{"compound": "monoclinic Nb4CN", "space_group": "C2/m", "method": "DFT-r2SCAN", "abs. cross section per particle volume (small sphere in water, 400–700 nm) [μm²/μm³]": 12, "abs. cross section per particle volume (small sphere in water, 700–1350 nm) [μm²/μm³]": 5.0}
{"compound": "orthorhombic SnZnIrCa", "space_group": "Cmc2_1", "method": "DFT-r2SCAN", "abs. cross section per particle volume (small sphere in water, 400–700 nm) [μm²/μm³]": 22, "abs. cross section per particle volume (small sphere in water, 700–1350 nm) [μm²/μm³]": 5.3}
{"compound": "ZnSc6Se3S2", "space_group": "C2/m", "method": "DFT-r2SCAN", "abs. cross section per particle volume (small sphere in water, 400–700 nm) [μm²/μm³]": 29, "abs. cross section per particle volume (small sphere in water, 700–1350 nm) [μm²/μm³]": 8.3}
{"compound": "La2In3Ge3", "space_group": "Pmmm", "method": "DFT-r2SCAN", "abs. cross section per particle volume (small sphere in water, 400–700 nm) [μm²/μm³]": 15, "abs. cross section per particle volume (small sphere in water, 700–1350 nm) [μm²/μm³]": 3.1}
{"compound": "tetragonal Ga6Zn2Ca", "space_group": "P4/mmm", "method": "DFT-r2SCAN", "abs. cross section per particle volume (small sphere in water, 400–700 nm) [μm²/μm³]": 5.6, "abs. cross section per particle volume (small sphere in water, 700–1350 nm) [μm²/μm³]": 1.8}
{"compound": "tetragonal Ag2Gd", "space_group": "I4/mmm", "method": "DFT-r2SCAN", "abs. cross section per particle volume (small sphere in water, 400–700 nm) [μm²/μm³]": 22, "abs. cross section per particle volume (small sphere in water, 700–1350 nm) [μm²/μm³]": 6.5}
{"compound": "Ni6Sn2B", "space_group": "Fm-3m", "method": "DFT-r2SCAN", "abs. cross section per particle volume (small sphere in water, 400–700 nm) [μm²/μm³]": 23, "abs. cross section per particle volume (small sphere in water, 700–1350 nm) [μm²/μm³]": 6.4}
{"compound": "tetragonal GaRu3Mo2", "space_group": "P4/mmm", "method": "DFT-r2SCAN", "abs. cross section per particle volume (small sphere in water, 400–700 nm) [μm²/μm³]": 8.4, "abs. cross section per particle volume (small sphere in water, 700–1350 nm) [μm²/μm³]": 3.7}
{"compound": "cubic GaAgCuMg", "space_group": "F-43m", "method": "DFT-r2SCAN", "abs. cross section per particle volume (small sphere in water, 400–700 nm) [μm²/μm³]": 10, "abs. cross section per particle volume (small sphere in water, 700–1350 nm) [μm²/μm³]": 8.0}
{"compound": "HfNbRh6", "space_group": "P-6m2", "method": "DFT-r2SCAN", "abs. cross section per particle volume (small sphere in water, 400–700 nm) [μm²/μm³]": 7.4, "abs. cross section per particle volume (small sphere in water, 700–1350 nm) [μm²/μm³]": 3.9}
{"compound": "tetragonal Mo2Ta", "space_group": "I4/mmm", "method": "DFT-r2SCAN", "abs. cross section per particle volume (small sphere in water, 400–700 nm) [μm²/μm³]": 9.7, "abs. cross section per particle volume (small sphere in water, 700–1350 nm) [μm²/μm³]": 4.1}
{"compound": "tetragonal PdRh2Ge2", "space_group": "P4/mbm", "method": "DFT-r2SCAN", "abs. cross section per particle volume (small sphere in water, 400–700 nm) [μm²/μm³]": 19, "abs. cross section per particle volume (small sphere in water, 700–1350 nm) [μm²/μm³]": 6.0}